First-principles data

EAM (force field) gives Ni2Fe2Co2Pd (Pm) (Pm order with 42% unlike pairs) an energy relative to the Pm ordering with 46% unlike pairs of 6.439 meV atom⁻¹.